Computed values

HISS predicts that V_O in amorphous In-Ge-O (In:Ge = 5:1 at. ratio) (remark: a learned potential made the glass; not checked against measurements; some of its traps are shallow in r2SCAN, and may ionise in a larger cell; leaves out sites that trap nothing; at some sites another trap is over 1 eV lower) has a site-to-site standard deviation of the +2/0 thermodynamic transition level of 0.35 eV, a standard deviation of the (+2/0) charge transition level over sites, after any downhill hop in each charge state of 0.44 eV and a standard deviation across sites of the ε(+2/0) level, with the +2 and 0 states at the same site of 0.40 eV.

HISS gives interstitial H in amorphous In-Ga-Sn oxide (In:Ga:Sn = 4:1:1) (remark: a learned potential made the glass; not checked against measurements; some of its traps are shallow in r2SCAN, and may ionise in a larger cell) a site-to-site standard deviation of the +1/-1 thermodynamic transition level of 0.31 eV and a standard deviation of the (+1/-1) charge transition level over sites, after any downhill hop in each charge state of 0.30 eV.

HISS predicts that an O vacancy holding one H in amorphous In-Al oxide (In:Al = 2:1) (remark: a learned potential made the glass; not checked against measurements; some of its traps are shallow in r2SCAN, and may ionise in a larger cell; at some sites another trap is over 1 eV lower) has a site-to-site standard deviation of the +1/-1 thermodynamic transition level of 0.43 eV and a standard deviation of the (+1/-1) charge transition level over sites, after any downhill hop in each charge state of 0.41 eV.